First-principles data

With r2SCAN, we obtain for Ca2Rh5Ga4 [Fmmm] an optical reflectivity R at 450 nm of 48 %, an optical reflectivity R at 550 nm of 53 %, an optical reflectivity R at 633 nm of 56 % and an optical reflectivity R at 650 nm of 58 %.
With r2SCAN, we obtain for TiV5Au2 [P-4m2] a volume-specific absorption cross-section σ_abs/V of a small sphere in H₂O (400–700 nm) of 13 μm²/μm³ and a volume-specific absorption cross-section σ_abs/V of a small sphere in H₂O (700–1350 nm) of 3.4 μm²/μm³.